We ran PBEsol on the (11-20) surface of In3Al2N2P3 (R3m) (5.7 Å film) and found that its surface energy is 0.91 J/m².
When a V3Cr5(110) slab (P4/mmm, no. 123) (10.1 Å thick) is calculated with PBEsol, the surface energy is 3.36 J/m².
When a Pb5SnS6(110) slab (P2/m, no. 10) (3.6 Å thick) is calculated with LDA (remark: doubtful: it includes the strain energy of another functional's geometry), the surface energy is 0.69 J/m².
When a Ti6MoCu(100) slab (I4/mmm, no. 139) (8.6 Å thick) is calculated with HSE06 (remark: doubtful: it includes the strain energy of another functional's geometry), the surface energy is 1.80 J/m².
We ran PBEsol on a Ca3PdGa3Ge2(10-10) slab (P-62m, no. 189) (6.0 Å thick) and found that its surface energy is 1.10 J/m².
When the (110) surface of NbV4Fe5 (P4/mmm) (7.9 Å film) is calculated with PBEsol, the surface energy is 2.78 J/m².
When a TaPt(001) slab (Pmma, no. 51) (9.9 Å thick) is calculated with PET-OMAD-S (machine-learned potential), the surface energy is 2.45 J/m².
We ran PBEsol on the (010) surface of ScNiGe (Pnma) (4.0 Å film) and found that its surface energy is 1.84 J/m².
When a V2IrTe6(110) slab (C2/m, no. 12) (7.7 Å thick) is calculated with HSEsol (remark: doubtful: it includes the strain energy of another functional's geometry), the surface energy is 0.91 J/m².
We ran r²SCAN on an In3Al2P4Sb(11-20) slab (R3m, no. 160) (4.1 Å thick) and found that its surface energy is 0.57 J/m².
We ran r²SCAN on a Nb5Cr4Fe(110) slab (P4/mmm, no. 123) (6.5 Å thick) and found that its surface energy is 2.33 J/m².
We ran MACE-MPA-0 (machine-learned potential) on a Hf2CN(110) slab (P4/nmm, no. 129) (11.4 Å thick) and found that its surface energy is 1.77 J/m².